Q: What does HSE06 give for AgTmSe$_2$ (space group P-42$_1$m) (remark: 4f levels left out)?
A: The calculated lowest direct bandgap is 1.86 eV.

Q: What does HSE06 give for AgPS (space group Pnma)?
A: The calculated E$_g$ is 0.89 eV.

Task: estimate the r2SCAN result for ZnRh$_2$Co (space group P4/mmm).
Answer: magnetization M 0.97 μ_B/atom

Task: estimate the r2SCAN result for ScHf2N (space group R-3m).
Answer: magnetization M 0.00 μ_B/atom

Q: What does r2SCAN give for the (01-12) surface of WTeO$_6$ (space group R-3)?
A: The γ$_{surf}$ is 1.04 J m⁻².

Q: What does r2SCAN give for GaLu$_3$Ca$_2$Si$_2$O$_{12}$ (space group I4$_1$/acd)?
A: The magnetization M is 0.00 μ_B/atom.

Q: What does r2SCAN+U give for NiTa$_2$O$_6$ (nickel tantalate) (space group P321)?
A: The compression modulus is 226 GPa.

Q: What does r2SCAN+rVV10 give for a $\mathrm{Cu_{i}}$ center in TiCd$_{30}$Se$_{32}$ (space group P-43m) (remark: may include the filling of a band)?
A: The Cu binding energy (one added atom) is 0.64 eV.

Q: What does HSEsol give for Mg$_{26}$NaSe$_{26}$I (space group F-43m)?
A: The calculated E$_g$ is 3.13 eV.

Q: What does PBEsol give for Mg$_7$CaO$_8$ (space group Fm-3m)?
A: The modulus of elasticity in shear is 113 GPa and the modulus of elasticity in tension is 271 GPa.

Task: estimate the PBEsol result for CuLuS$_2$ (space group P3m1).
Answer: density 6.71 g/cm^3 and ΔE vs. competing phases -22 meV per atom

Q: What does an optimally tuned hybrid (PBE-based) give for In4SeS3 (space group Pmn21)?
A: The tuned SR EXX fraction is 37.4 % and the mean-square spread of the Wannier orbital chosen for optimal tuning is 5.23 Å².

Q: What does r2SCAN give for the (001) surface of VTiMgO$_4$ (space group P4$_1$22) (remark: on (001), C next to V, H to Mg)?
A: The r2SCAN final-state (FS) energy of CH$_4$ split into neighbouring adsorbates is -0.15 eV.

Task: estimate the r2SCAN+D4 result for Bi$_2$Ge$_3$Se$_6$ (space group R3m).
Answer: magnetization M 0.00 μ_B/atom

Q: What does r2SCAN give for SnAs$_2$O$_7$ (space group P2$_1$/c)?
A: The V/N is 14.0 Å³ per atom.

Q: What does r2SCAN give for IrY$_2$ (space group Pnnm)?
A: The magnetization M is 0.00 μ_B/atom.

Q: What does HSE06 give for V$_2$Al$_3$Y$_3$O$_{12}$ (space group Ia-3d)?
A: The V/N is 11.3 Å³ per atom.

Task: estimate the r2SCAN result for Mg$_2$YNaS$_4$ (space group P2/c).
Answer: modulus of elasticity in shear 43 GPa and modulus of elasticity in tension 106 GPa

Q: What does PBEsol give for BiCdZnO2(PO4) (space group Pnma)?
A: The magnetization M is 0.00 μ_B/atom.

Q: What does r2SCAN+rVV10 give for the (010) surface of Ga$_2$InS$_4$ (space group Imm2) (remark: perhaps lowered by a distortion)?
A: The γ$_{surf}$ is 0.60 J m⁻².

Task: estimate the r2SCAN result for the (100) surface of Pt$_4$HgTe$_3$ (space group Cm).
Answer: H adsorption energy (r2SCAN) -0.14 eV

Q: What does r2SCAN give for the (01-18) surface of SnBeO$_3$ (space group R-3c)?
A: The γ$_{surf}$ is 1.62 J m⁻².

Task: estimate the HSE06 result for La$_3$Ge$_2$Si (space group Cmcm).
Answer: calculated E$_g$ 0.00 eV

Q: What does r2SCAN give for a $\mathrm{V_{Pt}}$ (q = 0) center in Pt$_3$ThLi$_2$ (space group P6/mmm) (μ_Pt at the Pt-rich limit)?
A: The formation enthalpy is 2.73 eV.